Simulation summary

Calculations on tetragonal ScNbO4 in I41/a, no. 88 with HLE17 yield a hole mass (harmonic mean over directions) of 2.050 m_e. Calculations on tetragonal Sr2SnAgN in P4/mmm, no. 123 with mBEEF yield a density of states within about 0.2 eV of the Fermi level of 0.533 states/eV per atom. With HISS, we obtain for Y2C electride (sheared by +4.5% between the [11-20] and [1-100] axes) a computed band gap of 0.00 eV. When unstrained Y2C (R-3m) is measured, the band gap is 0 eV (metallic, no gap). With DFT (LDA), we obtain for tetragonal ordered AlP0.5Sb0.5 in I-42d, no. 122 (remark: doubtful: it includes the strain energy of another functional's geometry) a formation energy of -0.35 eV/atom. Calculations on orthorhombic ordered NbW0.5Mo1.5 in Cmm2, no. 35 with DFT-PBEsol yield a bulk modulus of 250 GPa. With PET-OMat-S (machine-learned potential), we obtain for monoclinic ordered Sn0.1Si0.3Ge0.6 in Cm, no. 8 (at 8 GPa) a lowest optical phonon at the zone centre (negative if imaginary) of 51.99 cm⁻¹. With DFT-PBEsol, we obtain for orthorhombic BaS3 in Aea2, no. 41 (under uniaxial strain of +2.4% in the [010] direction) (remark: doubtful) a mean electronic relative permittivity of 5.384 and a long-wavelength refractive index (mean over directions) of 2.320. With DFT-HSE06, we obtain for orthorhombic YGaAl2N4 in Pmm2, no. 25 (under uniaxial strain of +2.4% in the [010] direction) a lowest optical phonon at the zone centre (negative if imaginary) of 137.1 cm⁻¹.